First-principles data

crystal, symmetry, system, theory, remark, defect formation enthalpy ΔH_f [eV]
monoclinic aluminum oxide, #6, "neutral O vacancy defect (site 1 of 9), 30-atom host supercell, Al-rich regime", DFT-r2SCAN, -, 1.48
La3CoAl3Sn2, P31m, "neutral Sn-on-Al antisite, 27-atom cell, from the pure elements", PET-OMat-S (machine-learned potential), -, -0.09
trigonal Mo7RuN8, #156, "neutral H interstitial defect, 32-site supercell, all Δμ = 0 relative to the elemental phases", DFT-HSE06, doubtful: it includes the strain energy of another functional's geometry, 1.70
monoclinic Cd5ZnS2Te4, #6, "neutral native Zn interstitial, 24-site supercell, all Δμ = 0 relative to the elemental phases", DFT-HSE06, -, 2.22